Computed values

KNa2NiO2 (space group P21/c) | r2SCAN meta-GGA | elastic constant C46: -11.4 GPa
RbAg(SO4)2 (space group P-1, triclinic) | r2SCAN meta-GGA | main component V_zz of the EFG tensor at Rb: -2.74 ×10²¹ V/m² | EFG asymmetry parameter η at the Rb site: 0.52 | magnitude of e²qQ/h at the Rb site: 8.83 MHz | frequency of the uppermost Rb NQR line: 4.61 MHz | main component V_zz of the EFG tensor at Ag: -4.87 ×10²¹ V/m² | EFG asymmetry parameter η at the Ag site: 0.04
NaSr2UF8 (space group I4/mmm, tetragonal) | r2SCAN+U | m*_DOS (electrons): 0.33 m_e | 300 K effective density of conduction-band states N_C: 4.8e+18 per cm³ | energy distance to the next-lowest conduction band with the same spin orientation: 0.66 eV | energy of the opposite-spin conduction band minimum above the CBM: 0.11 eV | m_h* (DOS): 48 m_e | valence-band effective DOS at room temperature: 8.4e+21 per cm³
Zr4Co3Cu (space group Pmm2, orthorhombic) | r2SCAN meta-GGA | formation energy: -0.21 eV atom⁻¹
Mn4ZnC2As (space group P-6m2, hexagonal) | r2SCAN meta-GGA | main component V_zz of the EFG tensor at Zn: -6.83 ×10²¹ V/m² | EFG asymmetry parameter η at the Zn site: 0.00 | magnitude of e²qQ/h at the Zn site: 20.2 MHz | frequency of the uppermost Zn NQR line: 6.05 MHz | main component V_zz of the EFG tensor at C: 0.53 ×10²¹ V/m² | EFG asymmetry parameter η at the C site: 0.00
Ta2VFe3 (space group R-3m, rhombohedral) | r2SCAN meta-GGA | calculated electronic band gap E_g with SOC included: 0.00 eV
YHf2P3 (space group Immm, orthorhombic) | r2SCAN meta-GGA | lightness (L*): 62 | color coordinate a*: 0.00 | CIELAB b* (+ yellow, − blue): -5 | colour coordinate C* (CIELAB): 5
Al2CTe (space group I-42d, tetragonal) | r2SCAN meta-GGA | bulk modulus K: 96 GPa
NaMnCl4 (space group C2/c, monoclinic) | r2SCAN+U+rVV10 | E_hull: 7 meV per atom | calculated density: 2.59 g/cc
Ba2MgAu (space group P4/mmm) | r2SCAN meta-GGA | distance between the nearest barium and gold atoms: 3.45 Å | distance between the nearest barium and magnesium atoms: 3.81 Å
Ba2Au3ZnBi4 (space group P-4m2, tetragonal) | r2SCAN+rVV10 | interband contribution to ε_2 at 0.5 eV: 45 | interband contribution to ε_2 at 0.75 eV: 27 | interband contribution to ε_2 at 1 eV: 18 | interband contribution to ε_2 at 1.25 eV: 20 | interband contribution to ε_2 at 1.5 eV: 20 | interband contribution to ε_2 at 2 eV: 17
CeAuSn (space group P63mc, hexagonal) | r2SCAN meta-GGA | average electron effective mass: 0.88 m_e
Sc3VPt12 (space group P4/mmm) | r2SCAN meta-GGA | density of states at the Fermi level with spin-orbit coupling: 0.66 per eV per atom | cohesive energy per atom with spin-orbit coupling (SOC): 5.85 eV atom⁻¹
InSbO3 (space group R3m, rhombohedral) | r2SCAN meta-GGA | electron effective mass in the ab plane: 0.45 m_e | electron effective mass m_e* along the c direction: 0.60 m_e
SrLa2MgIr (space group P4/mmm, tetragonal) | r2SCAN meta-GGA | distance between the nearest magnesium and iridium atoms: 2.71 Å | distance between the nearest lanthanum and iridium atoms: 2.80 Å | distance between the nearest strontium and lanthanum atoms: 3.90 Å
Sc5Ru4Ge (space group P4/mmm, tetragonal) | r2SCAN meta-GGA | elastic shear modulus: 59.6 GPa | E-modulus: 156 GPa | Poisson coefficient: 0.31 | calculated density: 6.97 g/cc | bulk modulus −V(∂P/∂V): 137 GPa | universal elastic anisotropy index: 0.14